formula  case  functional  remark  result
Si(111) with a monolayer of Cl in on-top sites (one per top-layer Si)  recoil ejection of SiCl from the surface, 1.15 nm² cell, 0 K, initial velocity along the outward normal given to the whole SiCl unit, which is anchored by 3 Si-Si bonds and whose Si sits 2.06 Å below the top atom  r2SCAN  -  mean length of its Si-Si bonds to the surface (before the kick) 2.35 Å; Si-Cl bond length within the group (before the kick) 2.06 Å; summed Bader atomic charges of the moiety before the momentum kick 0.04 e
isolated Cu atom on suspended defect-free graphene, strained 4% biaxially in tension  -  RPBE on r²SCAN+rVV10 geometries  the same calculation in r2SCAN+rVV10 missed its lab check  binding energy at the global-minimum site with respect to the free atom, positive if bound 0.04 eV; transition-state energy relative to the isolated atom, for passage through the sheet 7.32 eV
missing O atom with 2 F atoms added, near the boundary of amorphous HfO2 on amorphous In3GaZn2O8  0.1 Å from interface 1 on the amorphous HfO2 side  HISS  one site in one model; a lower structure may be missing; not checked against measurements  reaction energy of passivation with F2 as the atomic reservoir, E_F at midgap of amorphous In3GaZn2O8 (negative if exothermic) -5.29 eV; energy of the passivation reaction with 2 HF that releases H2 (negative = exothermic), E_F at midgap of amorphous In3GaZn2O8 0.79 eV
TiN(111), with a full layer of NH in the places of the next N  MoO2Cl2 adsorbed, 0.93 nm² cell, gas at 10 Pa  transition-state theory on r²SCAN+rVV10  not checked against measurements; crowded by its periodic images; the adsorbed molecule is an ion  log10 θ_eq of the intact molecule at 250 °C, neglecting reactions -1.8